Q: What does AMSET without the carriers' screening of phonons (r²SCAN's bands fitted to HSE06's, with spin-orbit coupling) give for LiCuIn2Se4 in I-4?
A: The Fröhlich scattering fraction for electrons in the impurity-free crystal at 900 K is 95 %, the AMSET n-type PF_best/PF_worst at 900 K and the optimal doping for the best axis is 1.2, the AMSET-calculated best-axis power factor (PF) at 900 K, maximized over electron concentration is 6.2 μW/(cm K²), the AMSET n-type conductivity at 900 K for n = 10¹⁹ cm⁻³ is 110 S/cm and the μe (n = 10¹⁹ cm⁻³, 900 K, AMSET) is 69 cm² V⁻¹ s⁻¹.

Q: What does r²SCANh give for PbCuAsO4 in P-1?
A: The calculated direct band gap is 3.14 eV, the calculated band gap in the presence of spin-orbit coupling is 2.87 eV, the ρ_calc is 6.30 g/cm3 and the energy above the convex hull of competing phases is 4 meV atom⁻¹.

Task: estimate the AMSET without the carriers' screening of phonons (r²SCAN's bands fitted to HSE06's, with spin-orbit coupling) result for MgHfN2 in I41/amd.
Answer: hole mobility at 600 K (AMSET) 23 cm² V⁻¹ s⁻¹, AMSET power factor S²σ at optimal hole doping at 600 K 7.5 μW/(cm K²), p-type Seebeck coefficient S (10¹⁹ cm⁻³, 600 K, AMSET) 329 μV K⁻¹, dimensionless figure of merit at 600 K, optimized over hole concentration, for an assumed phonon thermal conductivity 0.32, second-best-axis μp at 600 K computed with AMSET 24 cm² V⁻¹ s⁻¹ and inverse hole lifetime due to polar phonons in the impurity-free crystal at 600 K 113.4 per ps

Q: What does r2SCAN meta-GGA give for the (211) surface of HoFeCo in Imma?
A: The surface formation energy is 1.68 J/m².